Simulation summary

Within rVV10, Zr3WSe8 [R-3m, rhombohedral] is found to have a lowest zone-center optical phonon frequency (negative if imaginary) of 57.81 1/cm.
Within HSE06, LaPd4Zn [Cmmm, orthorhombic] (remark: doubtful: it includes the strain energy of another functional's geometry) is found to have a heat of formation of -0.88 eV per atom.